DFT results

Within optB88-vdW, an In_Sn center (next to 3 Au and 3 Cu) in Sn3Cu2Au in #194 (1/18 substitution) is found to have a mean density of states in a window of roughly ±0.4 eV centred on EF of 0.326 states/eV per atom.